Simulation summary

Formula & System & Method & Remark & ETS − E_gas for permeation (TS: highest point of the easiest path through the glass, gas: free-gas reference state) [eV] & Overall diffusion barrier along the optimal minimum-energy path (MEP) through the glass, referenced to the lowest-energy site [eV] \\
\hline
normal-density amorphous SiO₂ generated by bond switching & one CO molecule, diffusion bottleneck of a single cell, in an Si8O8 ring, centered 2.01 Å from the closest atom of the guest-free glass, closest contact d(C–O) = 2.48 Å & rev-vdW-DF2 on r2SCAN+rVV10 geometries & not checked against measurements; the glass is a bond-switching model & 1.01 & 1.27 \\